Relaxed structures from a DFT study of these cases:
- a Se vacancy with added F near the interface of h-BN on monolayer WSe2
- a Se vacancy near the interface of h-BN on monolayer WSe2

They can include metastable forms and reference structures, such as a clean host or a free molecule. Learned potentials proposed many of the starting structures, and made any amorphous part.

A periodic cell (B84N84Se31W16, charge +1, net moment 1 μB), relaxed in r2SCAN+rVV10:
215
Lattice="13.1978 0 0 0 11.4296 0 0 0 16.7688" pbc="T T T"
Se 4.151 0.603 1.407
Se 0.866 0.575 1.576
Se 7.43 0.575 1.591
Se 10.758 0.595 1.598
Se 2.533 3.452 1.558
Se 5.775 3.459 1.57
Se 9.1 3.461 1.597
Se 12.404 3.458 1.595
Se 0.861 6.322 1.607
Se 4.146 6.32 1.585
Se 7.445 6.312 1.592
Se 10.754 6.32 1.612
Se 2.496 9.203 1.57
Se 5.811 9.206 1.589
Se 9.092 9.174 1.626
Se 12.403 9.166 1.608
W 4.151 2.379 3.174
W 0.892 2.495 3.23
W 7.425 2.491 3.234
W 4.152 8.249 3.235
W 2.622 11.144 3.176
W 5.661 11.158 3.204
W 10.748 2.499 3.265
W 2.52 5.347 3.255
W 5.784 5.369 3.255
W 9.095 5.368 3.27
W 12.411 5.357 3.268
W 0.87 8.242 3.268
W 7.435 8.195 3.274
W 10.752 8.224 3.284
W 9.118 11.097 3.277
W 12.408 11.064 3.269
Se 0.961 0.597 4.883
Se 7.344 0.601 4.893
Se 10.765 0.61 4.946
Se 2.565 3.37 4.887
Se 5.742 3.383 4.88
Se 9.076 3.443 4.918
Se 12.43 3.439 4.914
Se 0.879 6.312 4.926
Se 4.145 6.334 4.917
Se 7.426 6.297 4.945
Se 10.756 6.305 4.939
Se 9.082 9.178 4.934
Se 12.42 9.174 4.946
Se 2.559 9.272 4.893
Se 5.752 9.264 4.891
B 2.735 0.363 8.298
N 4.149 0.635 8.276
B 0.379 1.179 8.334
B 6.978 1.179 8.322
N 1.793 1.452 8.31
N 8.392 1.452 8.337
B 4.621 1.995 8.297
N 6.035 2.267 8.31
N 12.634 2.267 8.347
B 2.264 2.812 8.318
B 8.863 2.812 8.348
N 3.679 3.084 8.306
B 6.506 3.628 8.331
B 13.105 3.628 8.346
N 1.321 3.901 8.331
N 7.92 3.901 8.347
B 4.149 4.444 8.323
N 5.564 4.717 8.325
N 3.206 5.533 8.332
B 3.678 6.894 8.337
N 5.093 7.166 8.336
N 2.735 7.982 8.333
B 5.563 8.527 8.331
N 0.379 8.799 8.348
N 6.978 8.798 8.332
B 3.206 9.343 8.319
N 4.62 9.615 8.31
B 0.85 10.159 8.333
B 7.449 10.159 8.333
N 2.263 10.432 8.31
N 8.863 10.432 8.346
B 5.091 10.976 8.299
N 6.506 11.247 8.312
N 13.104 11.248 8.334
B 9.335 0.363 8.362
N 10.748 0.635 8.386
B 11.22 1.995 8.367
N 10.278 3.084 8.351
B 10.748 4.445 8.355
N 12.162 4.718 8.35
B 1.792 5.261 8.354
B 8.391 5.261 8.37
N 9.805 5.533 8.358
B 6.035 6.078 8.355
B 12.634 6.078 8.371
N 0.85 6.35 8.383
N 7.449 6.35 8.384
B 10.277 6.894 8.365
N 11.691 7.167 8.362
B 1.321 7.709 8.36
B 7.92 7.71 8.365
N 9.334 7.982 8.359
B 12.163 8.527 8.361
B 9.805 9.343 8.36
N 11.219 9.616 8.358
B 11.691 10.976 8.366
N 2.732 0.366 11.596
N 9.331 0.366 11.627
B 4.146 0.639 11.594
B 10.745 0.639 11.629
N 0.375 1.183 11.615
N 6.974 1.183 11.609
B 1.789 1.455 11.604
B 8.388 1.455 11.621
N 4.617 1.999 11.594
N 11.216 1.999 11.63
B 6.031 2.272 11.604
B 12.63 2.272 11.624
N 2.26 2.816 11.605
N 8.859 2.816 11.627
B 3.674 3.088 11.601
B 10.273 3.088 11.632
N 6.503 3.632 11.613
N 13.101 3.632 11.625
B 1.318 3.904 11.617
B 7.917 3.904 11.624
N 4.146 4.449 11.608
N 10.745 4.449 11.636
B 5.56 4.721 11.613
B 12.159 4.721 11.633
N 1.789 5.265 11.62
N 8.388 5.265 11.631
B 3.203 5.537 11.614
B 9.802 5.537 11.636
N 6.031 6.081 11.619
N 12.63 6.081 11.634
B 0.846 6.354 11.626
B 7.445 6.354 11.626
N 3.674 6.898 11.614
N 10.273 6.898 11.639
B 5.088 7.17 11.615
B 11.687 7.17 11.637
N 1.318 7.714 11.623
N 7.917 7.714 11.629
B 2.732 7.986 11.614
B 9.331 7.986 11.634
N 5.56 8.531 11.611
N 12.159 8.531 11.634
B 0.375 8.803 11.625
B 6.974 8.803 11.619
N 3.203 9.347 11.605
N 9.802 9.347 11.634
B 4.617 9.619 11.603
B 11.216 9.619 11.633
N 0.846 10.163 11.616
N 7.445 10.163 11.617
B 2.26 10.436 11.604
B 8.859 10.436 11.626
N 5.088 10.98 11.596
N 11.688 10.98 11.63
B 6.503 11.252 11.606
B 13.101 11.252 11.62
N 4.147 0.634 14.819
B 2.734 0.363 14.854
B 9.332 0.363 14.902
N 10.746 0.634 14.888
B 0.377 1.178 14.894
B 6.975 1.179 14.889
N 1.791 1.451 14.88
N 8.39 1.451 14.91
B 4.619 1.994 14.851
B 11.218 1.995 14.901
N 6.033 2.267 14.881
N 12.632 2.267 14.908
B 2.262 2.812 14.881
B 8.861 2.812 14.911
N 3.677 3.083 14.88
N 10.275 3.083 14.922
B 6.504 3.628 14.893
B 13.103 3.628 14.907
N 1.319 3.9 14.9
N 7.917 3.9 14.911
B 4.147 4.444 14.892
B 10.746 4.444 14.924
N 5.561 4.717 14.899
N 12.16 4.717 14.923
B 1.79 5.261 14.889
B 8.389 5.261 14.903
N 3.204 5.532 14.901
N 9.803 5.532 14.928
B 6.033 6.078 14.89
B 12.632 6.078 14.906
N 0.848 6.349 14.882
N 7.447 6.349 14.884
B 3.676 6.893 14.897
B 10.275 6.893 14.923
N 5.09 7.166 14.902
N 11.689 7.166 14.925
B 1.319 7.709 14.894
B 7.918 7.709 14.901
N 2.734 7.982 14.899
N 9.332 7.981 14.925
B 5.561 8.527 14.894
B 12.16 8.527 14.918
N 0.377 8.798 14.914
N 6.976 8.798 14.908
B 3.204 9.343 14.885
B 9.803 9.343 14.92
N 4.618 9.615 14.883
N 11.217 9.615 14.923
B 0.848 10.159 14.901
B 7.447 10.159 14.905
N 2.262 10.432 14.886
N 8.861 10.432 14.92
B 5.089 10.976 14.855
B 11.688 10.976 14.9
N 6.503 11.247 14.889
N 13.102 11.247 14.905

A periodic cell (B84N84Se31W16, charge +2), relaxed in r2SCAN+rVV10:
215
Lattice="13.1978 0 0 0 11.4296 0 0 0 16.7688" pbc="T T T"
Se 4.129 0.599 1.398
Se 0.839 0.573 1.582
Se 7.407 0.571 1.588
Se 10.731 0.592 1.601
Se 2.514 3.448 1.56
Se 5.751 3.455 1.579
Se 9.072 3.457 1.592
Se 12.378 3.45 1.595
Se 0.83 6.321 1.606
Se 4.117 6.313 1.588
Se 7.422 6.307 1.579
Se 10.729 6.318 1.617
Se 2.474 9.204 1.57
Se 5.787 9.201 1.581
Se 9.06 9.17 1.627
Se 12.378 9.162 1.603
W 4.123 2.362 3.184
W 0.874 2.501 3.233
W 7.404 2.484 3.235
W 4.132 8.247 3.233
W 2.606 11.149 3.175
W 5.638 11.149 3.2
W 10.713 2.502 3.266
W 2.478 5.346 3.258
W 12.386 5.343 3.269
W 5.774 5.381 3.256
W 9.064 5.362 3.268
W 0.846 8.241 3.269
W 7.4 8.181 3.271
W 10.725 8.23 3.286
W 12.375 11.049 3.271
W 9.094 11.094 3.278
Se 0.936 0.594 4.881
Se 7.315 0.596 4.895
Se 10.736 0.608 4.947
Se 2.544 3.367 4.893
Se 5.719 3.383 4.879
Se 9.047 3.439 4.923
Se 12.401 3.432 4.918
Se 0.846 6.313 4.93
Se 4.118 6.33 4.913
Se 10.73 6.303 4.935
Se 9.047 9.171 4.933
Se 2.538 9.275 4.891
Se 5.728 9.26 4.892
Se 7.405 6.294 4.956
Se 12.395 9.169 4.954
B 2.758 0.367 8.292
N 4.172 0.639 8.27
B 0.401 1.183 8.33
B 7 1.182 8.318
N 1.815 1.456 8.302
N 8.415 1.455 8.331
B 4.644 1.999 8.291
N 6.058 2.271 8.303
N 12.656 2.271 8.341
B 2.287 2.816 8.312
B 8.885 2.816 8.345
N 3.701 3.088 8.298
N 10.3 3.088 8.344
B 6.529 3.632 8.328
B 13.127 3.632 8.342
N 1.343 3.905 8.326
N 7.942 3.905 8.344
B 4.172 4.448 8.318
N 5.586 4.721 8.32
N 12.185 4.721 8.342
B 1.814 5.265 8.349
N 3.228 5.537 8.326
B 3.7 6.897 8.332
N 5.115 7.17 8.328
N 2.758 7.986 8.325
B 5.586 8.531 8.326
N 0.401 8.802 8.339
N 7 8.802 8.326
B 3.229 9.347 8.315
N 4.642 9.619 8.304
B 0.873 10.163 8.328
B 7.471 10.163 8.329
N 2.286 10.436 8.303
N 8.885 10.436 8.34
B 5.114 10.98 8.295
N 6.528 11.251 8.307
N 13.127 11.252 8.329
B 9.357 0.367 8.357
N 10.771 0.639 8.379
B 11.243 1.999 8.362
B 10.771 4.449 8.35
B 8.413 5.265 8.368
N 9.827 5.537 8.354
B 6.058 6.081 8.351
B 12.657 6.082 8.365
N 0.872 6.354 8.376
N 7.471 6.354 8.38
B 10.3 6.897 8.361
N 11.714 7.17 8.355
B 1.344 7.713 8.354
B 7.942 7.713 8.361
N 9.357 7.986 8.352
B 12.185 8.531 8.356
B 9.828 9.347 8.355
N 11.242 9.619 8.353
B 11.713 10.98 8.362
N 2.718 0.363 11.595
N 9.317 0.363 11.627
B 4.132 0.635 11.594
B 10.731 0.635 11.63
N 0.361 1.179 11.616
N 6.96 1.179 11.608
B 1.775 1.451 11.604
B 8.374 1.451 11.621
N 4.603 1.996 11.594
N 11.202 1.996 11.631
B 6.017 2.268 11.603
B 12.616 2.268 11.624
N 2.247 2.812 11.605
N 8.845 2.812 11.627
B 3.661 3.084 11.601
B 10.259 3.084 11.632
N 6.489 3.629 11.612
N 13.088 3.629 11.625
B 1.304 3.901 11.617
B 7.903 3.901 11.624
N 4.132 4.445 11.607
N 10.731 4.445 11.637
B 5.546 4.717 11.612
B 12.145 4.717 11.633
N 1.775 5.261 11.62
N 8.374 5.261 11.631
B 3.189 5.533 11.614
B 9.788 5.533 11.637
N 6.017 6.078 11.618
N 12.616 6.078 11.634
B 0.832 6.35 11.626
B 7.431 6.35 11.626
N 3.661 6.894 11.614
N 10.259 6.894 11.639
B 5.075 7.166 11.614
B 11.673 7.166 11.637
N 1.304 7.711 11.622
N 7.903 7.711 11.629
B 2.718 7.983 11.614
B 9.317 7.982 11.635
N 5.546 8.527 11.61
N 12.145 8.527 11.634
B 0.361 8.799 11.625
B 6.96 8.799 11.618
N 3.189 9.343 11.605
N 9.788 9.343 11.634
B 4.603 9.616 11.602
B 11.202 9.616 11.633
N 0.832 10.16 11.616
N 7.431 10.16 11.616
B 2.247 10.432 11.604
B 8.845 10.432 11.626
N 5.075 10.976 11.595
N 11.674 10.976 11.63
B 6.489 11.248 11.605
B 13.087 11.248 11.621
N 4.16 0.637 14.823
B 2.747 0.366 14.857
B 9.345 0.366 14.907
N 10.759 0.637 14.895
B 0.39 1.181 14.898
B 6.988 1.181 14.892
N 1.804 1.454 14.886
N 8.403 1.454 14.916
B 4.632 1.997 14.855
B 11.231 1.998 14.907
N 6.046 2.269 14.886
N 12.645 2.269 14.915
B 2.275 2.815 14.886
B 8.874 2.815 14.916
N 3.69 3.086 14.886
N 10.288 3.086 14.931
B 6.517 3.631 14.897
B 13.116 3.631 14.912
N 1.332 3.903 14.907
N 7.93 3.903 14.916
B 4.16 4.447 14.896
B 10.759 4.447 14.93
N 5.574 4.72 14.905
N 12.173 4.72 14.931
B 1.803 5.264 14.894
B 8.402 5.264 14.906
N 3.217 5.535 14.907
N 9.816 5.535 14.933
B 6.046 6.08 14.895
B 12.645 6.08 14.912
N 0.861 6.352 14.889
N 7.46 6.352 14.889
B 3.689 6.896 14.902
B 10.288 6.896 14.928
N 5.104 7.169 14.909
N 11.702 7.169 14.932
B 1.332 7.712 14.899
B 7.931 7.712 14.905
N 2.747 7.985 14.906
N 9.345 7.984 14.931
B 5.574 8.53 14.897
B 12.173 8.53 14.922
N 0.39 8.801 14.921
N 6.989 8.801 14.913
B 3.217 9.346 14.888
B 9.816 9.346 14.924
N 4.631 9.618 14.886
N 11.23 9.618 14.928
B 0.861 10.162 14.905
B 7.46 10.162 14.909
N 2.275 10.435 14.891
N 8.873 10.435 14.927
B 5.103 10.979 14.857
B 11.701 10.979 14.905
N 6.516 11.25 14.893
N 13.116 11.25 14.91

A periodic cell (B84N84Se31W16, charge -2), relaxed in r2SCAN+rVV10:
215
Lattice="13.1978 0 0 0 11.4296 0 0 0 16.7688" pbc="T T T"
Se 4.22 0.706 1.408
Se 2.548 3.561 1.526
Se 5.874 3.558 1.531
Se 0.965 0.644 1.622
Se 7.451 0.639 1.626
Se 10.81 0.675 1.62
Se 9.162 3.529 1.601
Se 12.456 3.536 1.601
Se 0.909 6.411 1.607
Se 4.208 6.38 1.565
Se 7.52 6.403 1.606
Se 10.81 6.402 1.622
Se 5.878 9.237 1.559
Se 2.557 9.261 1.58
Se 9.162 9.26 1.636
Se 12.468 9.261 1.637
W 4.2 2.548 3.099
W 0.952 2.603 3.229
W 7.469 2.602 3.232
W 2.57 5.424 3.237
W 5.85 5.429 3.235
W 4.225 8.281 3.225
W 2.803 11.137 3.22
W 5.625 11.083 3.206
W 10.811 2.581 3.275
W 9.158 5.433 3.273
W 12.468 5.439 3.273
W 0.939 8.309 3.278
W 7.493 8.303 3.275
W 10.814 8.3 3.295
W 9.147 11.163 3.28
W 12.475 11.167 3.28
Se 1.074 0.667 4.867
Se 7.334 0.655 4.855
Se 2.638 3.454 4.874
Se 5.776 3.46 4.867
Se 9.127 3.514 4.92
Se 12.495 3.519 4.918
Se 0.942 6.382 4.928
Se 4.21 6.38 4.898
Se 7.485 6.377 4.924
Se 10.811 6.38 4.942
Se 2.652 9.293 4.928
Se 5.789 9.272 4.941
Se 9.14 9.263 4.944
Se 12.487 9.265 4.945
Se 10.809 0.688 4.95
B 2.719 0.343 8.303
N 4.133 0.614 8.284
B 0.363 1.158 8.335
B 6.962 1.158 8.314
N 1.777 1.432 8.328
N 8.376 1.431 8.349
B 4.605 1.975 8.293
N 6.019 2.246 8.312
B 2.248 2.792 8.318
B 8.847 2.791 8.346
N 3.663 3.063 8.318
B 6.489 3.607 8.325
B 13.088 3.607 8.348
N 1.304 3.88 8.346
B 4.133 4.424 8.324
N 5.547 4.697 8.34
N 3.189 5.512 8.346
B 3.662 6.873 8.344
B 5.547 8.506 8.338
B 3.189 9.322 8.327
N 4.603 9.594 8.33
B 0.834 10.139 8.341
B 7.432 10.139 8.341
N 2.247 10.412 8.331
B 5.075 10.954 8.301
N 6.489 11.226 8.324
N 13.088 11.227 8.35
B 9.318 0.343 8.37
N 10.732 0.614 8.408
B 11.204 1.974 8.371
N 12.617 2.246 8.359
N 10.261 3.063 8.366
N 7.903 3.88 8.354
B 10.732 4.424 8.359
N 12.146 4.697 8.37
B 1.775 5.24 8.358
B 8.374 5.24 8.37
N 9.788 5.512 8.371
B 6.018 6.057 8.361
B 12.618 6.057 8.381
N 0.833 6.329 8.405
N 7.432 6.329 8.401
B 10.261 6.873 8.37
N 5.076 7.146 8.358
N 11.675 7.146 8.384
B 1.305 7.689 8.372
B 7.903 7.689 8.374
N 2.719 7.961 8.357
N 9.318 7.961 8.377
B 12.146 8.507 8.369
N 0.363 8.778 8.37
N 6.962 8.778 8.356
B 9.788 9.322 8.366
N 11.202 9.595 8.376
N 8.846 10.412 8.369
B 11.674 10.956 8.373
N 2.715 0.346 11.595
N 9.314 0.346 11.629
B 4.129 0.618 11.592
B 10.728 0.618 11.632
N 0.358 1.162 11.617
N 6.957 1.162 11.605
B 1.772 1.435 11.604
B 8.371 1.435 11.62
N 4.601 1.979 11.59
N 11.2 1.979 11.632
B 6.015 2.251 11.599
B 12.614 2.251 11.625
N 2.244 2.795 11.602
N 8.843 2.795 11.625
B 3.658 3.067 11.597
B 10.257 3.067 11.632
N 6.486 3.612 11.608
N 13.085 3.612 11.625
B 1.301 3.884 11.616
B 7.9 3.884 11.62
N 4.129 4.428 11.604
N 10.728 4.428 11.636
B 5.543 4.7 11.608
B 12.142 4.7 11.633
N 1.773 5.244 11.618
N 8.371 5.244 11.629
B 3.187 5.516 11.611
B 9.785 5.516 11.636
N 6.015 6.061 11.616
N 12.614 6.061 11.636
B 0.83 6.333 11.627
B 7.429 6.333 11.624
N 3.658 6.877 11.613
N 10.257 6.877 11.641
B 5.072 7.149 11.613
B 11.671 7.149 11.64
N 1.301 7.694 11.625
N 7.9 7.694 11.628
B 2.715 7.966 11.615
B 9.314 7.966 11.636
N 5.543 8.51 11.61
N 12.142 8.51 11.639
B 0.359 8.782 11.629
B 6.957 8.782 11.618
N 3.187 9.327 11.606
N 9.785 9.326 11.637
B 4.601 9.599 11.602
B 11.2 9.599 11.637
N 0.83 10.143 11.62
N 7.429 10.143 11.617
B 2.244 10.415 11.606
B 8.843 10.415 11.627
N 5.072 10.959 11.594
N 11.671 10.959 11.634
B 6.486 11.231 11.604
B 13.085 11.231 11.624
N 4.13 0.615 14.797
B 4.602 1.975 14.843
B 2.717 0.344 14.85
B 9.315 0.344 14.899
N 10.729 0.615 14.878
B 0.361 1.16 14.902
B 6.958 1.16 14.887
N 1.774 1.433 14.866
N 8.373 1.433 14.89
B 11.201 1.975 14.901
N 6.016 2.248 14.863
N 12.615 2.248 14.899
B 2.245 2.793 14.874
B 8.844 2.793 14.907
N 3.66 3.064 14.856
N 10.259 3.064 14.906
B 6.486 3.609 14.886
B 13.086 3.609 14.902
N 1.301 3.881 14.876
N 7.9 3.881 14.894
B 4.13 4.425 14.877
B 10.729 4.425 14.919
N 5.544 4.699 14.869
N 12.143 4.699 14.903
B 1.773 5.242 14.878
B 8.371 5.242 14.898
N 3.187 5.513 14.878
N 9.786 5.513 14.915
B 6.016 6.059 14.874
B 12.615 6.059 14.899
N 0.831 6.33 14.863
N 7.43 6.33 14.862
B 3.659 6.874 14.887
B 10.258 6.874 14.924
N 5.074 7.148 14.873
N 11.673 7.147 14.912
B 1.303 7.69 14.89
B 7.901 7.69 14.893
N 2.717 7.963 14.882
N 9.315 7.962 14.913
B 5.544 8.508 14.884
B 12.144 8.508 14.922
N 0.361 8.779 14.906
N 6.959 8.779 14.884
B 3.187 9.324 14.883
B 9.786 9.324 14.922
N 4.601 9.597 14.865
N 11.2 9.596 14.918
B 0.832 10.141 14.906
B 7.429 10.141 14.899
N 2.245 10.414 14.873
N 8.843 10.413 14.905
B 5.072 10.958 14.851
B 11.672 10.957 14.908
N 6.486 11.228 14.873
N 13.086 11.228 14.904

A periodic cell (B84N84Se31W16), relaxed in r2SCAN+rVV10:
215
Lattice="13.1978 0 0 0 11.4296 0 0 0 16.7688" pbc="T T T"
Se 5.761 9.182 1.411
Se 0.811 0.613 1.592
Se 4.137 0.606 1.563
Se 7.38 0.606 1.563
Se 10.707 0.612 1.593
Se 2.47 3.474 1.599
Se 5.76 3.475 1.585
Se 9.052 3.475 1.601
Se 12.358 3.472 1.61
Se 0.809 6.324 1.609
Se 10.706 6.324 1.609
Se 4.1 6.355 1.568
Se 7.418 6.353 1.569
Se 2.476 9.162 1.569
Se 9.042 9.161 1.569
Se 12.358 9.174 1.604
W 5.758 5.407 3.227
W 4.223 8.297 3.174
W 7.298 8.297 3.175
W 5.759 10.96 3.171
W 2.492 11.074 3.226
W 9.028 11.072 3.226
W 0.824 2.516 3.264
W 4.128 2.507 3.251
W 7.394 2.508 3.251
W 10.698 2.515 3.265
W 2.474 5.387 3.261
W 9.045 5.388 3.265
W 12.357 5.376 3.276
W 0.828 8.23 3.264
W 10.692 8.229 3.264
W 12.36 11.084 3.259
Se 4.169 0.526 4.878
Se 7.349 0.527 4.877
Se 0.838 0.594 4.909
Se 10.679 0.592 4.908
Se 2.487 3.466 4.924
Se 5.759 3.493 4.908
Se 9.034 3.466 4.925
Se 12.359 3.459 4.93
Se 0.825 6.331 4.933
Se 10.693 6.331 4.936
Se 4.16 6.42 4.883
Se 7.352 6.423 4.885
Se 2.569 9.184 4.883
Se 8.949 9.184 4.885
Se 12.359 9.184 4.926
B 2.753 0.364 8.343
B 6.995 1.179 8.334
N 1.81 1.453 8.347
N 8.409 1.453 8.339
B 4.638 1.996 8.348
N 6.052 2.268 8.338
B 2.281 2.813 8.349
B 8.88 2.813 8.348
N 3.695 3.085 8.344
B 6.523 3.629 8.342
B 4.166 4.446 8.337
N 5.58 4.719 8.337
N 3.223 5.534 8.338
B 6.052 6.079 8.34
B 3.695 6.894 8.328
B 10.294 6.894 8.348
N 5.109 7.167 8.32
B 7.937 7.711 8.331
N 2.752 7.983 8.328
N 9.351 7.983 8.334
B 5.58 8.528 8.3
N 0.396 8.8 8.346
N 6.995 8.8 8.297
B 3.223 9.344 8.314
B 9.822 9.344 8.336
N 4.637 9.616 8.296
B 0.867 10.161 8.338
B 7.466 10.161 8.311
N 2.281 10.433 8.326
N 8.88 10.434 8.328
B 5.109 10.977 8.325
N 6.522 11.249 8.323
B 9.352 0.364 8.352
N 4.166 0.636 8.358
N 10.765 0.636 8.384
B 0.396 1.18 8.353
B 11.237 1.996 8.369
N 12.651 2.268 8.362
N 10.294 3.085 8.354
B 13.122 3.629 8.36
N 1.337 3.902 8.359
N 7.936 3.902 8.351
B 10.765 4.446 8.355
N 12.179 4.719 8.361
B 1.809 5.262 8.364
B 8.408 5.262 8.358
N 9.822 5.534 8.354
B 12.651 6.079 8.372
N 0.867 6.351 8.39
N 7.466 6.351 8.362
N 11.709 7.168 8.357
B 1.339 7.711 8.357
B 12.179 8.528 8.351
N 11.236 9.617 8.351
B 11.707 10.977 8.364
N 13.121 11.248 8.351
N 2.747 0.362 11.611
N 9.345 0.362 11.616
B 4.161 0.634 11.606
B 10.76 0.634 11.623
N 0.39 1.179 11.626
N 6.989 1.179 11.608
B 1.804 1.451 11.62
B 8.403 1.451 11.615
N 4.632 1.995 11.61
N 11.231 1.995 11.629
B 6.046 2.267 11.61
B 12.645 2.267 11.629
N 2.275 2.811 11.622
N 8.874 2.811 11.621
B 3.689 3.084 11.615
B 10.288 3.084 11.626
N 6.517 3.628 11.613
N 13.116 3.628 11.631
B 1.333 3.9 11.626
B 7.931 3.9 11.616
N 4.161 4.444 11.614
N 10.76 4.444 11.629
B 5.575 4.716 11.61
B 12.174 4.716 11.63
N 1.804 5.261 11.623
N 8.403 5.261 11.616
B 3.218 5.533 11.614
B 9.817 5.533 11.622
N 6.046 6.077 11.605
N 12.645 6.077 11.629
B 0.861 6.349 11.623
B 7.46 6.349 11.607
N 3.689 6.893 11.606
N 10.288 6.893 11.621
B 5.103 7.165 11.6
B 11.702 7.165 11.624
N 1.333 7.71 11.618
N 7.931 7.71 11.604
B 2.747 7.982 11.608
B 9.345 7.982 11.612
N 5.575 8.526 11.594
N 12.174 8.526 11.623
B 0.39 8.798 11.62
B 6.989 8.798 11.598
N 3.218 9.343 11.602
N 9.817 9.343 11.614
B 4.632 9.615 11.597
B 11.231 9.615 11.62
N 0.861 10.159 11.618
N 7.46 10.159 11.6
B 2.275 10.431 11.61
B 8.874 10.431 11.61
N 5.103 10.975 11.598
N 11.702 10.975 11.624
B 6.517 11.248 11.601
B 13.116 11.248 11.623
N 4.16 0.626 14.845
N 7.46 6.34 14.847
B 2.747 0.354 14.874
B 9.346 0.354 14.881
N 10.76 0.626 14.87
B 0.39 1.169 14.905
B 6.989 1.169 14.883
N 1.804 1.442 14.899
N 8.403 1.442 14.892
B 4.632 1.985 14.874
B 11.231 1.985 14.897
N 6.046 2.257 14.886
N 12.645 2.257 14.91
B 2.275 2.803 14.901
B 8.874 2.803 14.901
N 3.69 3.074 14.897
N 10.289 3.074 14.911
B 6.517 3.619 14.89
B 13.116 3.619 14.911
N 1.332 3.891 14.905
N 7.931 3.891 14.894
B 4.161 4.435 14.894
B 10.759 4.435 14.913
N 5.575 4.708 14.889
N 12.173 4.708 14.915
B 1.803 5.252 14.888
B 8.402 5.252 14.88
N 3.217 5.523 14.89
N 9.816 5.523 14.903
B 6.047 6.069 14.865
B 12.645 6.069 14.898
N 0.861 6.34 14.873
B 3.689 6.884 14.878
B 10.288 6.884 14.899
N 5.104 7.157 14.865
N 11.703 7.157 14.906
B 1.333 7.7 14.884
B 7.932 7.7 14.86
N 2.747 7.972 14.879
N 9.345 7.972 14.884
B 5.575 8.518 14.855
B 12.174 8.518 14.904
N 0.391 8.789 14.903
N 6.989 8.789 14.858
B 3.217 9.334 14.87
B 9.816 9.334 14.888
N 4.631 9.606 14.85
N 11.23 9.606 14.898
B 7.46 10.15 14.871
B 0.861 10.15 14.9
N 2.275 10.423 14.885
N 8.874 10.423 14.883
B 5.102 10.967 14.851
B 11.701 10.967 14.889
N 6.517 11.238 14.869
N 13.116 11.238 14.903
